{"compound": "reaction Rh(cod)(Cp)* → Rh(cyclo[CH2CH2CHCHCH2CHCHCH])(Cp)* + H* on Rh(111) precovered with 5.1 H per nm²", "system": "1.57 nm² cell, cod: 1,5-cyclooctadiene", "method": "RPBE//rev-vdW-DF2", "remark": "the reactant is unbound in this method, so this means little", "barrier height from the adsorbed reactant to the transition state [eV]": 0.92}
{"compound": "*CH3NC → *CH2NC + *H on the Al/Rh-terminated RhAl(110) facet", "method": "optB88-vdW//rev-vdW-DF2", "remark": "the same calculation in rev-vdW-DF2 missed its lab check; the barrier may be too low, as DFT didn't follow the whole path", "barrier height from the adsorbed reactant to the transition state [eV]": 1.44}
{"compound": "*CH2CCHCCH → *CH2CCHCC + *H on the Al/Ni-terminated NiAl(110) facet", "method": "rev-vdW-DF2", "remark": "this method missed its lab check", "barrier height from the adsorbed reactant to the transition state [eV]": 0.92, "transition-state energy relative to the gas-phase reactant [eV]": -2.04}
{"compound": "Pt(CH2CHCH)(a) → Pt(a) + CH2CHCH(a) on the Si-terminated PtSi(011) slab (bulk axes b < a < c)", "method": "optB88-vdW//rev-vdW-DF2", "remark": "the same calculation in rev-vdW-DF2 missed its lab check", "barrier height from the adsorbed reactant to the transition state [eV]": 0.17}
{"compound": "the reaction SiFI* → SiF* + I* on Si-terminated C54-TiSi2(111)", "method": "RPBE//rev-vdW-DF2", "remark": "the saddle has no imaginary mode on a rigid slab", "barrier height from the adsorbed reactant to the transition state [eV]": 0.55}
{"compound": "CH2CCHC* dissociation to CHCCHC* + H* at the (111) surface of iridium", "method": "RPBE//rev-vdW-DF2", "barrier height from the adsorbed reactant to the transition state [eV]": 1.05}
{"compound": "the reaction AlCpCl* → Al(Cp)* + Cl* on Al-terminated θ-CuAl2(001)", "method": "rev-vdW-DF2", "remark": "this method missed its lab check", "barrier height from the adsorbed reactant to the transition state [eV]": 0.53}
{"compound": "decomposition of adsorbed Ru(C2H5)(CO) to adsorbed Ru(C2H5) and adsorbed CO on the Ru(10-15) surface", "method": "rev-vdW-DF2", "remark": "this method missed its lab check", "barrier height from the adsorbed reactant to the transition state [eV]": 0.14}
{"compound": "AlCl2* dissociation to AlCl* + Cl* at the (0001) surface of cobalt", "method": "r²SCAN+rVV10//rev-vdW-DF2", "remark": "the same calculation in rev-vdW-DF2 missed its lab check; the top lies below the separated reactants or products", "barrier height from the adsorbed reactant to the transition state [eV]": -0.01}
{"compound": "dissociation of SiHOCH(CH2N(CH3)2)(CH3)* into dmap* and SiH* on the Cu(111) surface", "system": "dmap: 1-dimethylamino-2-propoxide", "method": "rev-vdW-DF2", "remark": "this method missed its lab check", "barrier height from the adsorbed reactant to the transition state [eV]": 1.16}
{"compound": "surface reaction SiH2Cl2(ads) → SiHCl2(ads) + H(ads) on Ni/Si-terminated NiSi(111) with 2.6 Si adatoms per nm²", "system": "1.16 nm² cell", "method": "optB88-vdW//rev-vdW-DF2", "remark": "the same calculation in rev-vdW-DF2 missed its lab check on clean surfaces' barriers", "barrier height from the adsorbed reactant to the transition state [eV]": 0.40, "reverse barrier height, E_b,rev, from products at infinite separation on the surface [eV]": 1.06, "transition-state energy relative to the gas-phase reactant [eV]": -0.09}
{"compound": "Co(CH2CHCH2)(CO)3* → Co(CO)3* + CH2CHCH2* on Si-terminated CoSi2(111)", "method": "r²SCAN+rVV10//rev-vdW-DF2", "remark": "the same calculation in rev-vdW-DF2 missed its lab check; an adsorbed state has a lower form, perhaps behind a barrier; DFT didn't follow the whole path", "barrier height from the adsorbed reactant to the transition state [eV]": 0.89}
{"compound": "the reaction CH3OH* → CH2OH* + H* on Mo(110) precovered with 2.3 (Cp) per nm²", "system": "1.75 nm² cell", "method": "RPBE//rev-vdW-DF2", "remark": "the reactant is unbound in this method, so this means little", "barrier height from the adsorbed reactant to the transition state [eV]": 0.94}
{"compound": "the reaction N(CH3)2* → CH3NCH2* + H* on Si-terminated IrSi(011) (axes b < a < c)", "method": "rev-vdW-DF2", "remark": "this method missed its lab check", "barrier height from the adsorbed reactant to the transition state [eV]": 0.67}
{"compound": "O–Si bond scission of SiO* to O* + Si* over the Al termination of Al3Ta(110)", "method": "r²SCAN+rVV10//rev-vdW-DF2", "remark": "the same calculation in rev-vdW-DF2 missed its lab check", "barrier height from the adsorbed reactant to the transition state [eV]": 0.13, "transition-state energy relative to the gas-phase reactant [eV]": -2.38}
{"compound": "*Al(C2H5)2Cl → *Al(C2H5)2 + *Cl on the Al/Co-terminated CoAl(110) facet", "method": "RPBE//rev-vdW-DF2", "remark": "the top lies below the separated reactants or products", "barrier height from the adsorbed reactant to the transition state [eV]": -0.13, "transition-state energy relative to the gas-phase reactant [eV]": -0.53}
{"compound": "the reaction Ti(N(CH3)2)3(Cp)* → Ti(N(CH3)2)2(Cp)* + N(CH3)2* on Al-terminated γ-TiAl(110)", "method": "r²SCAN+rVV10//rev-vdW-DF2", "remark": "the same calculation in rev-vdW-DF2 missed its lab check; the energy of spin polarization is rev-vdW-DF2's; the slab's lower magnetic state isn't used", "barrier height from the adsorbed reactant to the transition state [eV]": 0.74, "transition-state energy relative to the gas-phase reactant [eV]": -0.40}
{"compound": "reaction C2H4* → 2 CH2* on Mo/N-terminated β-Mo2N(001)", "method": "RPBE//rev-vdW-DF2", "barrier height from the adsorbed reactant to the transition state [eV]": 1.39, "transition-state energy relative to the gas-phase reactant [eV]": 0.89}
{"compound": "surface step SiF3I(ads) → SiF3(ads) + I(ads) on CsCl-structured RuSi(110) with mixed Ru/Si termination", "method": "rev-vdW-DF2", "remark": "this method missed its lab check", "barrier height from the adsorbed reactant to the transition state [eV]": 0.27, "transition-state energy relative to the gas-phase reactant [eV]": -0.25}
{"compound": "the reaction OSiO* → SiO* + O* on Si-terminated Mo3Si(110)", "method": "optB88-vdW//rev-vdW-DF2", "remark": "the same calculation in rev-vdW-DF2 missed its lab check", "barrier height from the adsorbed reactant to the transition state [eV]": 1.03}
{"compound": "splitting of surface-bound CH3CH into surface-bound CH3 and CH on the nitrogen-terminated (10-11) face of the epsilon phase of TaN", "method": "RPBE//rev-vdW-DF2", "barrier height from the adsorbed reactant to the transition state [eV]": 0.59}
{"compound": "reaction AlH2(MeCp)* → AlH2* + (MeCp)* on Al/Sc-terminated Al3Sc(111)", "method": "RPBE//rev-vdW-DF2", "remark": "DFT didn't follow the whole path", "barrier height from the adsorbed reactant to the transition state [eV]": 0.66, "transition-state energy relative to the gas-phase reactant [eV]": -0.29}
{"compound": "H atom transfer from adsorbed CH3CHCH2 to the Al-terminated RuAl(100) surface, leaving CH3CHCH*", "method": "r²SCAN+rVV10//rev-vdW-DF2", "remark": "the same calculation in rev-vdW-DF2 missed its lab check", "barrier height from the adsorbed reactant to the transition state [eV]": 1.05, "transition-state energy relative to the gas-phase reactant [eV]": 0.33}
{"compound": "dissociation of adsorbed CHCCH into adsorbed CHC and CH on Si-terminated hexagonal MoSi2(10-11)", "method": "RPBE//rev-vdW-DF2", "barrier height from the adsorbed reactant to the transition state [eV]": 1.97}